{"compound": "F at the [1-210](10-12) STGB in hcp Ru (tilt axis [1-210], boundary plane (10-12))", "system": "Γ = 1/0.69 atoms/nm²", "method": "RPBE", "remark": "the same calculation in r2SCAN missed its lab check", "E_seg at the most favorable segregation site, relative to a substitutional site in bulk Ru (negative if bound) [eV]": -1.03}